Compound  Space group  Functional  Remark  Result
CoW(PO4)2  P21/m  r²SCAN+U  -  pressure derivative of the band gap -5.2 meV/GPa; theoretical volume deformation potential of the band gap a$_V$ 0.30 eV; theoretical hydrostatic deformation potential of the lowest direct gap (dE/d ln V) 0.22 eV; logarithmic derivative of the magnetic moment with respect to volume 0.05; hydrostatic bulk modulus 56.9 GPa
OsO3F2  P21/c  r²SCAN+rVV10  -  pressure derivative of the band gap -10.9 meV/GPa; theoretical volume deformation potential of the band gap a$_V$ 0.26 eV; theoretical hydrostatic deformation potential of the lowest direct gap (dE/d ln V) -0.11 eV; hydrostatic bulk modulus 23.5 GPa
Ca$_2$ScNbO$_6$  C2/m  r2SCAN meta-GGA  -  pressure derivative of the band gap 15.1 meV/GPa; theoretical volume deformation potential of the band gap a$_V$ -2.53 eV; theoretical hydrostatic deformation potential of the lowest direct gap (dE/d ln V) -1.83 eV; hydrostatic bulk modulus 167 GPa
tetragonal CsAuBr3 perovskite  I4/mmm  r²SCAN+rVV10  -  pressure derivative of the band gap -252 meV/GPa; theoretical volume deformation potential of the band gap a$_V$ 4.97 eV; theoretical hydrostatic deformation potential of the lowest direct gap (dE/d ln V) 4.55 eV; hydrostatic bulk modulus 19.7 GPa
Ag$_2$CuP$_4$O$_{12}$  C2/c  r2SCAN meta-GGA  -  pressure derivative of the band gap 2.7 meV/GPa; theoretical volume deformation potential of the band gap a$_V$ -0.11 eV; theoretical hydrostatic deformation potential of the lowest direct gap (dE/d ln V) -0.17 eV; logarithmic derivative of the magnetic moment with respect to volume 0.01; hydrostatic bulk modulus 41.1 GPa
LaAgSeS  R$\bar{3}$m  r²SCAN+rVV10  -  pressure derivative of the band gap 31.8 meV/GPa; theoretical volume deformation potential of the band gap a$_V$ -1.99 eV; theoretical hydrostatic deformation potential of the lowest direct gap (dE/d ln V) -2.15 eV; hydrostatic bulk modulus 62.7 GPa
AlCrF6  R-3  r²SCAN+U  -  pressure derivative of the band gap 59.4 meV/GPa; theoretical volume deformation potential of the band gap a$_V$ -2.21 eV; theoretical hydrostatic deformation potential of the lowest direct gap (dE/d ln V) -2.21 eV; logarithmic derivative of the magnetic moment with respect to volume -0.01; hydrostatic bulk modulus 37.2 GPa
CsNbN$_2$  Fd$\bar{3}$m  r2SCAN meta-GGA  -  pressure derivative of the band gap 30.1 meV/GPa; theoretical volume deformation potential of the band gap a$_V$ -3.12 eV; theoretical hydrostatic deformation potential of the lowest direct gap (dE/d ln V) -3.15 eV; hydrostatic bulk modulus 104 GPa
C$_4$H$_8$CdCl$_2$N$_8$  P2$_1$/c  r²SCAN+rVV10  -  pressure derivative of the band gap 18.4 meV/GPa; theoretical volume deformation potential of the band gap a$_V$ -0.33 eV; theoretical hydrostatic deformation potential of the lowest direct gap (dE/d ln V) -0.76 eV; hydrostatic bulk modulus 17.7 GPa
SrRhF$_6$  R$\bar{3}$  r2SCAN meta-GGA  -  pressure derivative of the band gap -38.2 meV/GPa; theoretical volume deformation potential of the band gap a$_V$ 0.56 eV; theoretical hydrostatic deformation potential of the lowest direct gap (dE/d ln V) 0.24 eV; logarithmic derivative of the magnetic moment with respect to volume 0.03; hydrostatic bulk modulus 14.7 GPa
C$_{16}$H$_{14}$CuIN$_2$S$_3$  P$\bar{1}$  r²SCAN+rVV10  -  pressure derivative of the band gap -39.8 meV/GPa; theoretical volume deformation potential of the band gap a$_V$ 0.39 eV; theoretical hydrostatic deformation potential of the lowest direct gap (dE/d ln V) 0.30 eV; hydrostatic bulk modulus 9.8 GPa
VSe$_4$  C2/c  r²SCAN+rVV10  -  pressure derivative of the band gap -187 meV/GPa; theoretical volume deformation potential of the band gap a$_V$ 3.56 eV; theoretical hydrostatic deformation potential of the lowest direct gap (dE/d ln V) 3.21 eV; logarithmic derivative of the magnetic moment with respect to volume 0.40; hydrostatic bulk modulus 19.0 GPa
Li$_3$TaO$_4$  Pmn2$_1$  r2SCAN meta-GGA  -  pressure derivative of the band gap 45.1 meV/GPa; theoretical volume deformation potential of the band gap a$_V$ -2.71 eV; theoretical hydrostatic deformation potential of the lowest direct gap (dE/d ln V) -4.71 eV; hydrostatic bulk modulus 60.0 GPa
CaLa$_2$PtO$_6$  P2$_1$/c  r2SCAN meta-GGA  -  pressure derivative of the band gap 21.3 meV/GPa; theoretical volume deformation potential of the band gap a$_V$ -3.24 eV; theoretical hydrostatic deformation potential of the lowest direct gap (dE/d ln V) -3.49 eV; hydrostatic bulk modulus 152 GPa
Na$_3$GaSe$_3$  P2$_1$/c  r²SCAN+rVV10  -  pressure derivative of the band gap 112 meV/GPa; theoretical volume deformation potential of the band gap a$_V$ -2.79 eV; theoretical hydrostatic deformation potential of the lowest direct gap (dE/d ln V) -2.44 eV; hydrostatic bulk modulus 25.0 GPa
BaHf(BO$_3$)$_2$  R$\bar{3}$c  r2SCAN meta-GGA  -  pressure derivative of the band gap -4.4 meV/GPa; theoretical volume deformation potential of the band gap a$_V$ 0.38 eV; theoretical hydrostatic deformation potential of the lowest direct gap (dE/d ln V) 0.38 eV; hydrostatic bulk modulus 87.7 GPa
C$_{16}$H$_{20}$CaO$_{12}$P$_2$  P$\bar{1}$  r²SCAN+rVV10  -  pressure derivative of the band gap -206 meV/GPa; theoretical volume deformation potential of the band gap a$_V$ 3.57 eV; theoretical hydrostatic deformation potential of the lowest direct gap (dE/d ln V) 3.57 eV; hydrostatic bulk modulus 17.3 GPa
PrVO$_4$  P2$_1$/c  r2SCAN meta-GGA  4f levels left out  pressure derivative of the band gap 8.3 meV/GPa; theoretical volume deformation potential of the band gap a$_V$ -0.92 eV; theoretical hydrostatic deformation potential of the lowest direct gap (dE/d ln V) -1.45 eV; hydrostatic bulk modulus 111 GPa
Cs$_4$KLiGa$_2$F$_{12}$  R$\bar{3}$m  r2SCAN meta-GGA  -  pressure derivative of the band gap 162 meV/GPa; theoretical volume deformation potential of the band gap a$_V$ -5.81 eV; theoretical hydrostatic deformation potential of the lowest direct gap (dE/d ln V) -5.81 eV; hydrostatic bulk modulus 35.9 GPa
C$_{10}$H$_{11}$NO$_2$  P2$_1$  r²SCAN+rVV10  -  pressure derivative of the band gap -45.5 meV/GPa; theoretical volume deformation potential of the band gap a$_V$ 0.62 eV; theoretical hydrostatic deformation potential of the lowest direct gap (dE/d ln V) 0.57 eV; hydrostatic bulk modulus 13.6 GPa
CaY2Te4  Imma  r²SCAN+rVV10  -  pressure derivative of the band gap -78.6 meV/GPa; theoretical volume deformation potential of the band gap a$_V$ 2.94 eV; theoretical hydrostatic deformation potential of the lowest direct gap (dE/d ln V) 2.94 eV; hydrostatic bulk modulus 37.4 GPa
Cu2ZnGeTe2S2  C2  r2SCAN meta-GGA  -  pressure derivative of the band gap 50.6 meV/GPa; theoretical volume deformation potential of the band gap a$_V$ -3.35 eV; theoretical hydrostatic deformation potential of the lowest direct gap (dE/d ln V) -3.35 eV; hydrostatic bulk modulus 66.2 GPa
Rb2LiGaF6  R-3m  r2SCAN meta-GGA  -  pressure derivative of the band gap 109 meV/GPa; theoretical volume deformation potential of the band gap a$_V$ -5.12 eV; theoretical hydrostatic deformation potential of the lowest direct gap (dE/d ln V) -5.12 eV; hydrostatic bulk modulus 46.8 GPa
NbOCl$_3$  P4$_2$/mnm  r²SCAN+rVV10  -  pressure derivative of the band gap -50.8 meV/GPa; theoretical volume deformation potential of the band gap a$_V$ 0.81 eV; theoretical hydrostatic deformation potential of the lowest direct gap (dE/d ln V) 0.44 eV; hydrostatic bulk modulus 15.9 GPa